[PBEsol] Ca2AsCl in #156, neutral calcium vacancy (4-fold site), under +1.5% of biaxial strain in the (0001) plane (on the ordered crystal's own axes), 36-atom cell: mean outward displacement of first-shell atoms from the defect site = -0.001 Å, maximum atomic displacement in the host lattice = 0.126 Å
[PBEsol] GeSi2 in #44, neutral germanium vacancy, 30-atom cell, Si-rich: defect formation energy = 3.53 eV
[PBE+D3(BJ)] HfSe2 in #164, bromine substituting for selenium, under -0.75% of biaxial strain in the (0001) plane, 25% Br: lattice constant a = 3.687 Å, c-axis lattice parameter = 6.180 Å, mean distance between the dopant and its 3 nearest neighbours = 2.762 Å, volumetric strain based on volume per atom = 1.374 %
[PBE] PbCdTe2 in #166, aluminum substituting for lead, 1 in 7: lattice constant a = 4.479 Å, c-axis lattice parameter = 21.58 Å, mean distance between the dopant and its 6 nearest neighbours = 2.930 Å, volumetric strain based on volume per atom = -1.901 %
[PBE] Mg2Cd(001) slab in #63, 5.0 Å film: density of states N(E) averaged over approximately EF ± 0.2 eV = 0.409 states/eV per atom
[r2SCAN+rVV10] YSc2In2N5(010) slab in #44, 6.9 Å film: calculated lowest direct band-gap energy E_dir = 1.208 eV
[PBE] Hf3ZrSi4Se2S2 in #8, neutral selenium on the sulfur site, 48-atom cell, from the pure elements (remark: doubtful: it includes the strain energy of another functional's geometry): defect formation energy = 0.62 eV
[PBE] Nb2WMo2(101) slab in #139, 12.6 Å film: mean nearest-neighbour (NN) spacing = 2.679 Å, slab thickness between the outermost nuclei = 11.58 Å, minimum nearest-neighbour distance = 2.548 Å
[PBEsol] rhombohedral LaAlO3(11-20) slab in #167, 10.7 Å film: VBM depth below vacuum = 6.30 eV
[PBEsol] Ga2PSb in P-4m2: lattice constant a = 4.074 Å, c-axis lattice parameter = 5.794 Å, mass per unit volume = 5.044 g/cm3, mean nearest-neighbour (NN) spacing = 2.458 Å, mean interatomic distance between gallium and its 4 nearest neighbouring atoms = 2.503 Å
[PBEsol] Sn(0001) slab in #194, 7.5 Å film, hydrogen-capped: distance between the slab's top and bottom atomic planes, not counting H = 4.590 Å, minimum pair distance r_min (H atoms omitted) = 2.804 Å
[GFN1-xTB (tight binding)] rock-salt GeC in Fm-3m, N substituting for C, 1 in 16: density of states N(E) averaged over approximately EF ± 0.4 eV = 0.365 states/eV per atom
[PBEsol] Sb4Se3Te3(110) slab in #2, 10.5 Å film (remark: doubtful: the cells may differ in a second way, such as a distortion that only some of them made, so their differences needn't come from the stated change): work function = 5.25 eV
[PBE] BaSrLiReO6 in F-43m: static relative permittivity = 38.9
[PBEsol] Be3ZnO4(110) slab in #38, 6.4 Å film: surface energy σ = 1.32 J m-2
[PBE0@PBE] alpha-PtO2 in #186, nanosheet, 3 layers (remark: doubtful): electron affinity (EA) = 4.82 eV